First-principles data

With HSE06 ΔSCF on r2SCAN+rVV10 geometries, we obtain for a C atom (in a molecule with no bond to the surface; bonded to 3 H and C; one of 3 alike) of intact adsorbed GaEt3 on SiO2 (amorphous, Si-CH3 coverage 4.1 nm⁻²) (coverage 0.69 per nm²) (remark: its lab check passed, but had no case like this; one small patch, and a learned potential made the glass) a C 1s core-electron binding energy (CEBE) from the adsorbate-free substrate's vacuum level on a scale anchored to one measured line of 289.15 eV.